{"compound": "Rb₃K₂LiBi₂", "space_group": "#166", "method": "WC", "remark": "doubtful: it includes the strain energy of another functional's geometry", "energy of formation [eV per atom]": -0.5}